Calculated properties

We ran LAK on Sr₂SnSe₂S₂ (#40) and found that its computed LAK band gap is 3.11 eV.